{"compound": "Tl2ErBiS4", "space_group": "P2/m", "method": "r²SCAN+rVV10", "remark": "4f levels left out", "theoretical E_gap with SO coupling [eV]": 0.51, "theoretical SOC-corrected minimum direct gap [eV]": 0.90}
{"compound": "TaS3 (tantalum trisulfide)", "space_group": "P21/m", "method": "r²SCAN+SOC", "remark": "The undoped crystal's own electrons and holes change the coefficient by 10 μV/K or more up to 10¹⁹ per cm³ at 300 K, up to 10²⁰ at 600 K and up to 10²⁰ at 900 K, and the second set's often at heavier doping and lower temperature too. Those values, of which some even have their sign reversed, hang on the gap, and on giving electrons and holes the same relaxation time. r2SCAN usually makes a gap too narrow. HSE06 gives these bands a gap of 0.49 eV", "intrinsic thermopower at 300 K [μV K⁻¹]": 11, "intrinsic thermopower at 900 K [μV K⁻¹]": -14}